Simulation summary

Compound, Space group, Case, Theory, Remark, Work function [eV]
hexagonal Au₃Ag₂In (112̄0) surface, "P6̄m2, #187", 4.4 Å thin film, HSE12s, doubtful, 4.74
tetragonal Hf₂IrSi₂ (100) surface, "P4/mbm, #127", 9.3 Å thin film, HSE06, -, 4.02